DFT results

Q: What does B2GP-PLYP-D3(BJ)//ωB97X-D3(BJ) give for the unimolecular decomposition of CHFBrI(g) to CHBrI(g) and F(g) (remark: not checked against measurements)?
A: The ΔE_diss(0 K) is 4.43 eV.

Q: What does r²SCAN-D4//ωB97X-D3(BJ) give for the unimolecular decomposition of MoFCl(g) to MoF(g) and Cl(g) (remark: not checked against measurements)?
A: The ΔE_diss(0 K) is 4.07 eV.

Task: estimate the CCSD(T)//ωB97X-D3(BJ) result for the gas-phase dissociation SbO(OH)2 → SbO(OH) + OH (remark: not checked against measurements).
Answer: ΔE_diss(0 K) 1.77 eV

Task: estimate the B2GP-PLYP-D3(BJ)//ωB97X-D3(BJ) result for the unimolecular decomposition of ScCl3(CO)(g) to ScCl2(CO)(g) and Cl(g) (remark: not checked against measurements).
Answer: ΔE_diss(0 K) 4.93 eV

Q: What does PBE0-D3(BJ)//ωB97X-D3(BJ) give for the gas-phase dissociation Si(CH2SiMe3)(OMe)3 → Si(OMe)3 + CH2SiMe3 (remark: not checked against measurements)?
A: The ΔE_diss(0 K) is 4.06 eV.

Task: estimate the B2GP-PLYP-D3(BJ)//ωB97X-D3(BJ) result for the scission of a free C2Cl4 molecule yielding two separate CCl2 fragments (parent molecule: tetrachloroethylene) (remark: not checked against measurements).
Answer: ΔE_diss(0 K) 5.06 eV

Task: estimate the PBE0-D3(BJ)//ωB97X-D3(BJ) result for the gas-phase dissociation InH2(OSiMe3) → InH2 + OSiMe3 (remark: not checked against measurements).
Answer: ΔE_diss(0 K) 3.94 eV

Q: What does PBE0-D3(BJ)//ωB97X-D3(BJ) give for the gas-phase dissociation Ru(dmae) → Ru + dmae (dmae: 2-dimethylaminoethoxo) (remark: not checked against measurements; a ground state's spin is unsure; an atom's spin-orbit lowering may be too small)?
A: The ΔE_diss(0 K) is 2.93 eV.

Task: estimate the PBE0-D3(BJ)//ωB97X-D3(BJ) result for the unimolecular decomposition of TiOI(g) to TiO(g) and I(g) (remark: not checked against measurements).
Answer: ΔE_diss(0 K) 3.24 eV

Q: What does PBE0-D3(BJ)//ωB97X-D3(BJ) give for the gas-phase dissociation SnMe(CF3) → SnMe + CF3 (remark: not checked against measurements)?
A: The ΔE_diss(0 K) is 2.33 eV.

Task: estimate the B2GP-PLYP-D3(BJ)//ωB97X-D3(BJ) result for the gas-phase dissociation NiCp(allyl) → NiCp + allyl (remark: not checked against measurements).
Answer: ΔE_diss(0 K) 3.36 eV

Task: estimate the B2GP-PLYP-D3(BJ)//ωB97X-D3(BJ) result for the gas-phase dissociation AlMe(OiPr) → AlMe + OiPr (remark: not checked against measurements).
Answer: ΔE_diss(0 K) 3.51 eV